Calculated properties

[r²SCAN] NiCu (11-20) [P-6m2], film thickness 7.4 Å (remark: doubtful: it includes the strain energy of another functional's geometry): specific surface energy = 2.14 J/m2
[PET-OMat-S (machine-learned potential)] TiTaGe2 (010) [Amm2], film thickness 8.9 Å (remark: doubtful): specific surface energy = 1.40 J/m2
[EAM (force field)] Au [Fm-3m], (111) surface, 16.5 Å film: specific surface energy = 1.20 J/m2 [observed: Au (fcc, Fm-3m): mean surface energy 1.4 J/m² (solid surface tension)]
[PBEsol] zinc blende cadmium(II) oxide (110), film thickness 9.1 Å (remark: doubtful: it includes the strain energy of another functional's geometry): specific surface energy = 0.95 J/m2 [observed: CdO (Fm-3m): mean surface energy 0.5 J/m² (rough surface enthalpy from heat of dissolution of powder, heat of solution calorimetry)]
[PBE+D3] antifluorite Li2Se [Fm-3m], (111) surface, 3.4 Å film: specific surface energy = 0.51 J/m2
[SevenNet-0 (machine-learned potential)] In5P4As (100) [Imm2], film thickness 8.5 Å: specific surface energy = 0.49 J/m2
[PET-OMat-S (machine-learned potential)] Ge7C (11-20) [P3m1], film thickness 9.5 Å: specific surface energy = 0.44 J/m2
[r²SCAN] AgCoAl (100) [I4mm], film thickness 8.7 Å: specific surface energy = 1.83 J/m2